Calculated properties

According to r²SCAN, cubic Rh2Ge (110) [Fm-3m] has a specific surface energy of 1.72 J/m².
At the r²SCAN+rVV10 level, tetragonal GaBi2S4 [P-4m2] shows a calculated Eg of 0.00 eV.
According to r²SCAN, orthorhombic niobium digermanide (NbGe2) [Cmcm] has a ρ of 7.87 g/cm3, an energy above the convex hull of competing phases of 148 meV atom⁻¹, a cohesive energy of 4.91 eV/atom and a density of states at the Fermi level of 0.51 per eV per atom. Measurements on NbGe2 (CrSi2 type, P6222) find a density of 8.2 g/cm³ (x-ray density).
According to r²SCAN, with independent particles, antiperovskite BiMg3N (gap: own, wavelength: 365, period: 100, width: 30, height: 150) has a refractive index n of the film at 365 nm of 4.08 and an imaginary part of the film's refractive index at 365 nm of 2.36.
According to r²SCAN, Be4O3(SeO4) [P1] has an incompressibility of 82 GPa.
According to r²SCAN+rVV10, cubic In6CdSb4Se4 (210) [F-43m] (remark: perhaps lowered by a distortion) has a specific surface energy of 0.51 J/m².
At the Meep, on r²SCAN+U with the gap of HSE06 level, triclinic V3TaO10 [P1] shows a wire-grid PER at 248 nm of 53.6 dB and a WGP transmittance at 248 nm of 41 %.
At the r²SCAN level, cubic ZrRaO3 [Pm-3m] shows a G-modulus of 100 GPa and a Young's modulus E of 248 GPa.
According to r²SCAN, monoclinic Pb3Ca2O8 [C2/m] has an incompressibility of 45 GPa.
According to r²SCAN, ZrBeB [P63/mmc] has a net magnetization of 0.00 μB/atom.
According to r²SCAN, trigonal HfLu4Ba4O12 [P-3] has a net magnetization of 0.00 μB/atom.
According to r²SCAN, tetragonal WAl5GaBa4O16 (101) [I-4m2] (remark: may be polar) has a specific surface energy of 1.11 J/m².
According to r²SCAN, cubic La3CaTe4 [Pm-3m] has an atomic volume of 33.9 Å^3/atom.
At the r²SCAN+rVV10 level, the (10-1) surface of LiGeNbO5 [P21/c] (remark: may be polar) shows a specific surface energy of 1.70 J/m².
According to Meep, on r²SCAN with the gap of HSE06, TiCoBi [F-43m] has a wire-grid PER at 365 nm of 39.3 dB and a WGP transmittance at 365 nm of 63 %.
According to HSE06, GePo [P213] has a calculated Eg of 0.67 eV.
According to r²SCAN, monoclinic TiYSrN3 [C2/c] has an enthalpy of formation of -1.64 eV/atom.
At the r²SCAN+U, with HSE06's ε∞ level, triclinic GaMn2Na5F12 [P-1] shows a frequency of the highest optical mode at the Γ point (LO–TO splitting included) of 572 cm-1 and a dielectric factor 1/ε∞ − 1/ε0 in the Fröhlich coupling of 0.395.
According to r²SCAN+rVV10, tetragonal Be5SiAs2Se4 [P-4m2] has an atomic volume of 17.7 Å^3/atom.
At the HSE06 level, trigonal Mg5BaAs4 [P-3m1] shows a calculated Eg of 1.37 eV.
At the r²SCAN level, BaAgCuSiTe4 [Cc] shows an enthalpy of formation of -0.63 eV/atom.
According to r²SCAN, tetragonal rutile tin dioxide (temperature: 300) has a r2SCAN-BTE phonon thermal conductivity at room temperature, maximised over all directions of 59.84 W/m-K, a Tr(κL)/3 of the isotopically pure material at room temperature (BTE, r2SCAN functional) of 48.75 W/m-K, a r2SCAN BTE 4ph share of heat-carrying phonon scattering at room temperature of 3.8 %, a phonon MFP at 50% of cumulative κL at room temperature from the Boltzmann transport equation with r2SCAN of 80.5 nm, a lattice contribution to the thermal conductivity along a at room temperature (Boltzmann transport, r2SCAN functional) of 39.26 W/m-K and a component of the lattice thermal conductivity tensor along b at room temperature (DFT-r2SCAN, BTE) of 39.26 W/m-K. Experimentally, it has a thermal conductivity of 55 W/(m K) (rutile, in the basal plane).
According to r²SCAN, TaVB2 [Amm2] has a calculated Eg of 0.00 eV.
According to HSE06, tetragonal tellurium monoxide (TeO) [P4_2/mmc] has a calculated Eg of 0.00 eV.